Calculated properties

Within r²SCAN, V2CaO6 (C2/m, No. 12) is found to have a largest eigenvalue of κ_lat (r2SCAN, phonon BTE, T = 300 K) of 6.68 W/m-K.
BeTe (F-43m) (temperature: 300) was studied in r²SCAN, where its largest eigenvalue of κ_lat (r2SCAN, phonon BTE, T = 300 K) equals 77.82 W/m-K, its isotopically pure average lattice thermal conductivity at 300 K (r2SCAN, BTE) equals 154.04 W/m-K, its proportion of heat-carrying phonon scattering due to four-phonon interactions in an r2SCAN BTE calculation at 300 K equals 10.1 %, its mean free path above which phonons carry half of the heat at 300 K (Boltzmann transport, r²SCAN) equals 164.0 nm, its lattice thermal conductivity along the a axis at 300 K from the Boltzmann transport equation with r2SCAN equals 77.82 W/m-K and its κ_lat,b (300 K, BTE, r2SCAN) equals 77.82 W/m-K.
Within r²SCAN, ZrPbO4 (P2/c, No. 13) (temperature: 300) is found to have a largest eigenvalue of κ_lat (r2SCAN, phonon BTE, T = 300 K) of 10.40 W/m-K, an isotopically pure average lattice thermal conductivity at 300 K (r2SCAN, BTE) of 8.93 W/m-K, a proportion of heat-carrying phonon scattering due to four-phonon interactions in an r2SCAN BTE calculation at 300 K of 3.4 %, a mean free path above which phonons carry half of the heat at 300 K (Boltzmann transport, r²SCAN) of 45.8 nm, a lattice thermal conductivity along the a axis at 300 K from the Boltzmann transport equation with r2SCAN of 9.64 W/m-K and a κ_lat,b (300 K, BTE, r2SCAN) of 6.84 W/m-K.
Within r²SCAN, TaMgLaCaO6 (Pc, No. 7) is found to have a largest eigenvalue of κ_lat (r2SCAN, phonon BTE, T = 300 K) of 3.68 W/m-K.
Within r²SCAN, Ag2TiTe3 (C2/m) is found to have a largest eigenvalue of κ_lat (r2SCAN, phonon BTE, T = 300 K) of 0.94 W/m-K.
Within r²SCAN, ilmenite SnCdO3 is found to have a largest eigenvalue of κ_lat (r2SCAN, phonon BTE, T = 300 K) of 9.27 W/m-K and a κL(isotopically pure)/κL(natural) − 1 (r2SCAN, 300 K) of 1.44 %.
CuInSnS4 (Imma) was studied in r²SCAN+rVV10, where its largest eigenvalue of κ_lat (r2SCAN, phonon BTE, T = 300 K) equals 5.47 W/m-K.
Within r²SCAN+rVV10, SO3 (P21/c) is found to have a largest eigenvalue of κ_lat (r2SCAN, phonon BTE, T = 300 K) of 5.22 W/m-K.
GaInCuAgTe4 (I-4, No. 82) was studied in r²SCAN, where its largest eigenvalue of κ_lat (r2SCAN, phonon BTE, T = 300 K) equals 3.73 W/m-K.
Within r²SCAN, Pt3SrO6 (Cmmm, No. 65) is found to have a largest eigenvalue of κ_lat (r2SCAN, phonon BTE, T = 300 K) of 43.77 W/m-K.
Within r²SCAN, Ca3SnSe4 (P4/mmm) is found to have a largest eigenvalue of κ_lat (r2SCAN, phonon BTE, T = 300 K) of 3.78 W/m-K.
wurtz-kesterite SnZnLi2S4 was studied in r²SCAN, where its largest eigenvalue of κ_lat (r2SCAN, phonon BTE, T = 300 K) equals 8.81 W/m-K.
SnNa4Ge2S6 (C2, No. 5) was studied in r²SCAN, where its largest eigenvalue of κ_lat (r2SCAN, phonon BTE, T = 300 K) equals 1.03 W/m-K.
Within r²SCAN, γ-Zn3P2O8 is found to have a largest eigenvalue of κ_lat (r2SCAN, phonon BTE, T = 300 K) of 1.63 W/m-K.
AgGaSnSe4 (I-4) was studied in r²SCAN+rVV10, where its largest eigenvalue of κ_lat (r2SCAN, phonon BTE, T = 300 K) equals 2.28 W/m-K.
TaMgLaSrO6 (Pc, No. 7) was studied in r²SCAN, where its largest eigenvalue of κ_lat (r2SCAN, phonon BTE, T = 300 K) equals 3.76 W/m-K.
NaBC (P6_3/mmc, No. 194) was studied in r²SCAN, where its largest eigenvalue of κ_lat (r2SCAN, phonon BTE, T = 300 K) equals 114.59 W/m-K.
ScGa3N4 (Cm) was studied in r²SCAN, where its largest eigenvalue of κ_lat (r2SCAN, phonon BTE, T = 300 K) equals 81.58 W/m-K.
Within r²SCAN, alpha-ZnP2O6 is found to have a largest eigenvalue of κ_lat (r2SCAN, phonon BTE, T = 300 K) of 7.78 W/m-K and a κL(isotopically pure)/κL(natural) − 1 (r2SCAN, 300 K) of 0.44 %.
Within r²SCAN+rVV10, Al2BiAs (I-42d) is found to have a largest eigenvalue of κ_lat (r2SCAN, phonon BTE, T = 300 K) of 20.30 W/m-K.
stannite CuZn2GaSe4 (I-42m) was studied in r²SCAN, where its largest eigenvalue of κ_lat (r2SCAN, phonon BTE, T = 300 K) equals 9.93 W/m-K.
SnK2Te5 (I4/mcm, No. 140) was studied in r²SCAN+rVV10, where its largest eigenvalue of κ_lat (r2SCAN, phonon BTE, T = 300 K) equals 1.17 W/m-K.
Within r²SCAN, Ag2BeSnS4 (I-4) (temperature: 300, grain: 20) is found to have a largest eigenvalue of κ_lat (r2SCAN, phonon BTE, T = 300 K) of 1.06 W/m-K, an isotopically pure average lattice thermal conductivity at 300 K (r2SCAN, BTE) of 0.97 W/m-K, a proportion of heat-carrying phonon scattering due to four-phonon interactions in an r2SCAN BTE calculation at 300 K of 31.9 %, a mean free path above which phonons carry half of the heat at 300 K (Boltzmann transport, r²SCAN) of 15.5 nm, a lattice thermal conductivity along the a axis at 300 K from the Boltzmann transport equation with r2SCAN of 1.06 W/m-K and a κ_lat,b (300 K, BTE, r2SCAN) of 1.06 W/m-K.
CuLaBaTe3 (Pnma, No. 62) was studied in r²SCAN, where its largest eigenvalue of κ_lat (r2SCAN, phonon BTE, T = 300 K) equals 1.45 W/m-K.
TiHfO4 (P2_12_12, No. 18) was studied in r²SCAN, where its largest eigenvalue of κ_lat (r2SCAN, phonon BTE, T = 300 K) equals 6.30 W/m-K.
Within r²SCAN+rVV10, Ga4ZnAs4S (R3m, No. 160) is found to have a largest eigenvalue of κ_lat (r2SCAN, phonon BTE, T = 300 K) of 24.66 W/m-K.
TbPO4 (I41/amd) was studied in r²SCAN, where its largest eigenvalue of κ_lat (r2SCAN, phonon BTE, T = 300 K) equals 19.13 W/m-K and its κL(isotopically pure)/κL(natural) − 1 (r2SCAN, 300 K) equals 0.15 %.
GaInMgTe4 (I-4, No. 82) was studied in r²SCAN, where its largest eigenvalue of κ_lat (r2SCAN, phonon BTE, T = 300 K) equals 3.91 W/m-K.
Sr2Hf3O8 (C2/m) was studied in r²SCAN, where its largest eigenvalue of κ_lat (r2SCAN, phonon BTE, T = 300 K) equals 8.55 W/m-K.
Within r²SCAN, CuBe2GaSe4 (I-42m) is found to have a largest eigenvalue of κ_lat (r2SCAN, phonon BTE, T = 300 K) of 17.79 W/m-K and a κL(isotopically pure)/κL(natural) − 1 (r2SCAN, 300 K) of 4.3 %.
AlVO4 (P3121) (temperature: 300) was studied in r²SCAN, where its largest eigenvalue of κ_lat (r2SCAN, phonon BTE, T = 300 K) equals 2.65 W/m-K, its isotopically pure average lattice thermal conductivity at 300 K (r2SCAN, BTE) equals 1.99 W/m-K, its proportion of heat-carrying phonon scattering due to four-phonon interactions in an r2SCAN BTE calculation at 300 K equals 40.4 %, its mean free path above which phonons carry half of the heat at 300 K (Boltzmann transport, r²SCAN) equals 3.1 nm, its lattice thermal conductivity along the a axis at 300 K from the Boltzmann transport equation with r2SCAN equals 1.65 W/m-K and its κ_lat,b (300 K, BTE, r2SCAN) equals 1.65 W/m-K.
Cd4HgS5 (I-4m2, No. 119) was studied in r²SCAN, where its largest eigenvalue of κ_lat (r2SCAN, phonon BTE, T = 300 K) equals 2.86 W/m-K.